- HF(ads) on O-precovered Mo(110) with an O areal density of 6.2 × 10^14 cm⁻², lateral cell area: 1.12 nm²: optB88-vdW//rev-vdW-DF2 (remark: the same calculation in rev-vdW-DF2 missed its lab check on clean surfaces) adsorption energy E_ads (negative = bound) -0.47 eV, shift in adsorption energy vs. the clean surface (positive if weaker) -0.15 eV